Calculated properties

Sc4BiSe3 (I4/mmm, #139)
functional: DFT (r2SCAN)
DOS within ~0.4 eV of EF: 0.577 states/eV per atom

B2 PdAl, Au substitutional on Pd, sublattice concentration 1/16
functional: HSE12s
DOS within ~0.4 eV of EF: 0.274 states/eV per atom

Ta4GaAlC2 (P-6m2, #187), P substitutional on C, sublattice concentration 1/8
functional: DFT (LDA)
DOS within ~0.4 eV of EF: 0.385 states/eV per atom

Sc4Sb3Se (Pmm2, #25)
functional: rMS-RPBEl
DOS within ~0.4 eV of EF: 0.375 states/eV per atom